First-principles data

* unsupported (101) nanosheet comprising 12 cationic layers of orthorhombic Pca21-HfO2, P along c, adsorption of 1 OH⁻ on the P+ surface and 1 H⁺ on the P− surface per 36 Å²: r²SCAN on r²SCAN+rVV10 geometries (remark: not checked against measurements; the bare film is only metastable) energy change from the bare film (per pair of charges put on the faces, taking up H2O, negative if favorable) -4.071 eV
* a free-standing (001) film of 6 cation layers cut from polar orthorhombic (Pca21) ZrO2, polar axis c, with 1 × (O replaced by N on the positive face and H⁺ added on the negative face) per 27 Å² cell: r²SCAN+rVV10 (remark: not checked against measurements; rough, as the bare film leaves this phase) energy change from the bare film (per pair of charges put on the faces, taking up NH3 and giving off H2O, negative if favorable) 2.746 eV
* a free-standing (011) film of 8 cation layers cut from polar orthorhombic (Pca21) Hf0.5Zr0.5O2, polar axis c, Hf and Zr in alternate planes, 1×2 cell, with 3 × (OH⁻ added on the positive face and H⁺ added on the negative face) per 75 Å² cell: one-shot HSE06 on r²SCAN+rVV10 orbitals and geometries (remark: not checked against measurements; includes the effect of the field from its faces' net charge; the bare film is only metastable; it may have no barrier to the lower form; only metastable) energy change from the bare film (per pair of charges put on the faces, taking up H2O, negative if favorable) -2.207 eV